DFT results

Task: estimate the rSCAN result for Cd2Mg3S2Te3 (space group R3m) (+1% biaxial strain in the (0001) plane).
Answer: energy relative to the unstrained cell 1.314 meV/atom and mean in-plane stress, positive in tension 0.790 GPa

Task: estimate the DFT (PBEsol) result for As2 Ga1 In1 (space group Cm) (-0.75% biaxial strain in the (001) plane).
Answer: energy relative to the unstrained cell 0.959 meV/atom and mean in-plane stress, positive in tension -0.815 GPa

Q: What does DFT (PBEsol) give for Al1 N2 Sc1 (space group P-4m2) (-1% biaxial strain in the (001) plane)?
A: The energy relative to the unstrained cell is 1.490 meV/atom and the mean in-plane stress, positive in tension is -1.903 GPa.

Task: estimate the rVV10 result for litharge (PbO) (+1.5% biaxial strain in the (110) plane).
Answer: energy relative to the unstrained cell 2.476 meV/atom and mean in-plane stress, positive in tension 1.233 GPa

Q: What does BEEF-vdW give for low cristobalite (SiO₂) (+1% biaxial strain in the (110) plane)?
A: The energy relative to the unstrained cell is 0.103 meV/atom and the mean in-plane stress, positive in tension is 0.502 GPa.

Q: What does DFT (LDA) give for Ga2 Se1 Te1 (space group R3m) (+1.5% biaxial strain in the (0001) plane)?
A: The energy relative to the unstrained cell is 3.358 meV/atom and the mean in-plane stress, positive in tension is 1.389 GPa.

Q: What does DFT (r2SCAN) give for As1 S1 Sn2 (space group R-3m) (-2.4% uniaxial strain along [11-20]) (remark: doubtful)?
A: The energy relative to the unstrained cell is 2.009 meV/atom.

Task: estimate the MACE-MPA-0 (machine-learned potential) result for Cu1 Pd2 Sn4 (space group R-3m) (+1.6% biaxial strain in the (10-10) plane, other dimensions held).
Answer: energy relative to the unstrained cell 5.003 meV/atom and mean in-plane stress, positive in tension 2.222 GPa